1. C11H11F2NO3 in P21: r²SCAN+rVV10 mean Bader charge (C) 0.42 e, mean Bader charge (H) 0.16 e, mean Bader charge (O) -1.24 e, mean Bader charge (N) -1.34 e, mean Bader charge (F) -0.67 e